crystal; theory; valence offset (film less substrate) [eV]; conduction offset (film less substrate) [eV]
cubic KH(110)/monoclinic Sb2AsS2(20-1) stack; r2SCAN+rVV10 with HSE06 band edges; -2.06; 1.84